Calculations on PtAsS<sub>4</sub> (No. 12) with r2SCAN+rVV10 yield a band centre from the Fermi level (filled shells, S 3p) of -3.92 eV. With r2SCAN+rVV10, we obtain for ZnGaSb2 (I-42d) a band centre from the Fermi level (filled shells, Sb 5s) of -8.93 eV, an electrons per atom (filled shells, Sb 5p) of 3.7 and a band centre from the Fermi level (filled shells, Sb 5p) of -2.17 eV. Calculations on Ti<sub>2</sub>Si<sub>2</sub>AsSe (No. 99) with r²SCAN yield a band centre from the Fermi level (filled shells, As 4p) of -2.93 eV, an electrons per atom (filled shells, Se 4p) of 4.4 and a band centre from the Fermi level (filled shells, Se 4p) of -4.11 eV. Calculations on Sn<sub>2</sub>TeSe (No. 160) with r2SCAN+rVV10 yield a band centre from the Fermi level (filled shells, Te 5p) of -3.13 eV, an electrons per atom (filled shells, Se 4p) of 4.4 and a band centre from the Fermi level (filled shells, Se 4p) of -3.80 eV. With r2SCAN+rVV10, we obtain for La<sub>4</sub>SiBiTe<sub>2</sub> (No. 10) a band centre from the Fermi level (filled shells, Bi 6s) of -10.73 eV, an electrons per atom (filled shells, Bi 6p) of 3.6, a band centre from the Fermi level (filled shells, Bi 6p) of -2.16 eV, an electrons per atom (filled shells, Te 5s) of 1.6, a band centre from the Fermi level (filled shells, Te 5s) of -11.83 eV and an electrons per atom (filled shells, Te 5p) of 4.5. Calculations on BaTeSe3 (P21/c) with r2SCAN+rVV10 yield a band centre from the Fermi level (filled shells, Se 4p) of -2.68 eV. Calculations on Y<sub>8</sub>AsTe<sub>4</sub>S<sub>3</sub> (No. 166) with r2SCAN+rVV10 yield a band centre from the Fermi level (filled shells, Te 5s) of -12.48 eV, an electrons per atom (filled shells, Te 5p) of 4.6, a band centre from the Fermi level (filled shells, Te 5p) of -4.06 eV, an electrons per atom (filled shells, S 3p) of 4.6 and a band centre from the Fermi level (filled shells, S 3p) of -5.60 eV. Calculations on SmAgAs2 (P4/nmm) with r²SCAN yield a band centre from the Fermi level (filled shells, As 4p) of -2.61 eV.